DFT results

Ba2Zn4BiP3 in C222 by HSEsol -> mean density of states in a window of roughly ±0.4 eV centred on E_F 0.259 states/eV per atom